Calculated properties

Within r²SCAN, a neutral indium-site vacancy in InFe$_2$Hf$_3$ (P4/mmm) (24-atom cell, from the pure elements) (remark: doubtful: it includes the strain energy of another functional's geometry) is found to have an E$_{form}$ of 2.5 eV.
Within SevenNet-0 (machine-learned potential), the (11$\bar{2}$0) surface of SnPbMgSe$_3$ (P3m1) (6.2 Å film) is found to have an E$_{surf}$ of 0.4 J m⁻².
Within r²SCAN, the (100) surface of SnAuCu (I4/mmm) (6.1 Å film) (remark: doubtful) is found to have a mean density of states in a window of roughly ±0.2 eV centred on E$_F$ of 0.349 states/eV per atom.
The (11$\bar{2}$0) surface of IrKSe$_2$ (R$\bar{3}$m) (7.7 Å film) was studied in HSE, where its calculated direct gap E$_g$,dir equals 1.308 eV.